{"formula": "LaRu2As2", "sg": "I4/mmm", "case": "(101) surface, ending in As over Ru", "xc": "r²SCAN", "direction-averaged surface stress (tensile positive) [N/m]": 1.9}
{"formula": "Sr2GeSe2S2", "sg": "Ama2", "case": "(100) surface, ending in half a plane of Sr over Se, from the bulk band edges", "xc": "HSE", "EA [eV]": 2.14}
{"formula": "CaFeO2", "sg": "P-421m", "case": "(101) surface, ending in O over Fe", "xc": "r²SCAN+U", "sphere-integrated magnetisation of the outermost iron atoms [μB]": 3.09}
{"formula": "Bi3ScSe6", "sg": "P21/m, no. 11", "case": "(001) slab, Se-terminated, with Se, Bi and Bi beneath", "xc": "r²SCAN+rVV10", "outward relaxation of surface Se atoms relative to the slab center [angstrom]": -0.12}
{"formula": "CaGa2Se4", "sg": "Fddd, no. 70", "case": "calcium-site vacancy (VCa), site multiplicity 8, Wyckoff letter b, coordinates 0.12, 0.12, 0.62", "xc": "r²SCAN with HSE06 band edges", "unpaired-electron count n_unp at a net charge of +2": 0.00, "unpaired-electron count n_unp at a net charge of 0": 0.00, "unpaired-electron count n_unp at a net charge of -1": 1, "unpaired-electron count n_unp at a net charge of -2": 0.00}
{"formula": "TiTaN2", "sg": "P4/mmm, no. 123", "case": "isolated Si solute atom", "xc": "r²SCAN", "remark": "it replaces Ta", "E_sol at the solubility limit [eV]": 1.64, "volume change ΔV [Å³ per solute atom]": -5.7}
{"formula": "YBCO-124 (Ba2YCu4O8)", "case": "(001) surface, ending in Ba2YO2 over Cu4O6", "xc": "r²SCAN", "work function φ [eV]": 1.52}
{"formula": "Mg3Nb2O8", "sg": "Cmce, no. 64", "case": "fluorine dopant on an oxygen site (FO), 16g site at (0.24, 0.12, 0.49)", "xc": "r²SCAN with HSE06 band edges", "remark": "further charges may be stable", "zero-phonon line for hole capture in charge state 0 [eV]": 4.27, "reorganization energy for hole capture by the q = 0 defect [eV]": 1.36, "average vibrational quantum for hole capture by a center of charge 0 [meV]": 64, "lower limit of the Huang-Rhys parameter for hole capture at q = 0": 21.4, "classical activation energy for non-radiative capture of a hole by the defect with charge 0 [eV]": 1.55, "free-to-bound emission peak (radiative hole capture, initial q = 0) [eV]": 2.91}